Li2Y2SiS6 (Cc) by DFT (r2SCAN) => mean electron mass 1.11 electron masses
Lu2Si2O7 (C2/m), at 3 GPa by mBJ => mean electron mass 0.53 electron masses
gaspéite (nickel(II) carbonate), -1% [11̄00] uniaxial strain by DFT (r2SCAN) (remark: not the ground state; doubtful) => mean electron mass 3.00 electron masses
CaMg₂P₂ (I4/mmm) by hybrid DFT (HSE06) (remark: doubtful) => mean electron mass 0.34 electron masses
ordered Sc₀.₅In₀.₅N (P3m1) by r²SCAN+rVV10 => mean electron mass 0.22 electron masses
Sr₂Ti₃O₈ (C2/m) by DFT-PBEsol (remark: doubtful) => mean electron mass 2.07 electron masses
SrAsH (R3m), +0.75% biaxial strain parallel to (0001) by vdW-DF-cx => mean electron mass 0.34 electron masses
Sc₂VPO₈ (I4̄m2), at a pressure of 6 GPa by hybrid DFT (HSE06) => mean electron mass 1.47 electron masses
ordered Mg₀.₂₅Cd₀.₂₅Zn₀.₅S (R3m) by hybrid DFT (HSE06) => mean electron mass 0.21 electron masses
Ta₂O₅ (tantalum(V) oxide) (Pbam) by DFT (r2SCAN) => mean electron mass 0.73 electron masses
B2 barium sulphide, at a pressure of 1.5 GPa by DFT (LDA) => mean electron mass 0.34 electron masses
GaNCl (C2/m) by r²SCAN+rVV10 (remark: doubtful) => mean electron mass 0.62 electron masses
ordered Zn₀.₅Mg₀.₅S₀.₂₅Se₀.₇₅ (P3m1) by DFT (r2SCAN) => mean electron mass 0.17 electron masses
VS₂H (R3m) by r²SCAN-L => mean electron mass 1.01 electron masses
Ba₂SiOSe₃ (P2₁/m) by DFT (r2SCAN) => mean electron mass 0.76 electron masses
C₈H₁₈N₂Se₄ (C2/m) by rVV10 => mean electron mass 1.42 electron masses
Ag₆AsPO₈ (R3), -3% biaxial strain parallel to (101̄0) by DFT-PBEsol (remark: doubtful: the cell isn't fully relaxed) => mean electron mass 0.73 electron masses
ordered Zn₀.₄Mg₀.₆S₀.₈Se₀.₂ (R3m) by mBJ => mean electron mass 0.31 electron masses
C2H12N12O4 (C2/c), at 4 GPa by r²SCAN+D3(BJ) => mean electron mass 7.60 electron masses
Cd₂GeO₄ (cadmium orthogermanate) (I4̄2d) by SG4 => mean electron mass 0.22 electron masses [experiment: Cd2GeO4 (amorphous): electron mass = 0.33 m_e]
MgSc2S4 (R-3m) by r²SCAN+rVV10 => mean electron mass 1.51 electron masses
indium vanadate-V by DFT (r2SCAN) => mean electron mass 2.84 electron masses
C₂I₄O₂Pt₂ (C2/c) by rVV10 (remark: doubtful) => mean electron mass 1.97 electron masses
Pb₂YSbO₆ (Fm3̄m), constrained to the Ba₂YSbO₆ lattice by DFT (LDA) => mean electron mass 0.31 electron masses
Mg₄ZnCdO₆ (C2), uniaxial ε_[010] = +2%, ε_⊥ = 0 by hybrid DFT (HSE06) => mean electron mass 0.30 electron masses
GeBi₂Te₄ (R3̄m), -1% biaxial strain parallel to (101̄0) by vdW-DF-C09 => mean electron mass 0.08 electron masses
Ti3S5Te (P31m), on the lattice of Hf3S5Te by rev-vdW-DF2 (remark: doubtful: the gap is so narrow that the bands may be inverted) => mean electron mass 1.29 electron masses
SrPtH₄ (Immm), +3.38% shear, axes [001] and [100] by r²SCAN-L => mean electron mass 0.31 electron masses
CH₇N₇O₄ (Pc) by HSE06+D3 => mean electron mass 5.97 electron masses
orthorhombic strontium stannate (Pnma), +1.8% shear, axes [001] and [010] by DFT (r2SCAN) => mean electron mass 0.36 electron masses
CClSb (I4mm), at a pressure of 1.5 GPa by MS2 => mean electron mass 0.82 electron masses
C₅H₆N₂O₅ (P1̄), +2.4% biaxial strain parallel to (001) by r²SCAN+D3(BJ) (remark: doubtful) => mean electron mass 6.37 electron masses